BaPtTe (space group P63/mmc), (11-20) surface, 9.2 Å film / DFT-r2SCAN / computed bandgap: 0.00 eV
Ti4AlSnC2 (space group P-6m2), (11-20) surface, 6.2 Å film / DFT-r2SCAN / computed bandgap: 0.00 eV
NaZnCdInS₄ (space group Cm) / GW (G0W0@HSE06) / computed bandgap: 2.95 eV
Au2InSn (space group R3m), (11-20) surface, 7.9 Å film / HISS / computed bandgap: 0.00 eV
Pb₂CdSeTe₂ (space group C2/m), (110) face, film thickness 8.3 Å / WC / computed bandgap: 1.21 eV
Sc6In2N (space group Fm-3m), (111) surface, 20.6 Å film / HISS / computed bandgap: 0.00 eV
tungsten molybdenum vanadium oxide (W₂MoVO₈) (space group Cmm2), (010) face, film thickness 3.4 Å / DFT-PBEsol / computed bandgap: 0.00 eV
Y-Pd-Sn compound YPd₂Sn (space group P6₃/mmc), (101̄0) face, film thickness 7.8 Å / r2SCAN+SOC / computed bandgap: 0.00 eV [measured: bulk YPd2Sn (D0_3 (BiF3 type), Fm-3m): band gap 0 eV (a metal, no gap)]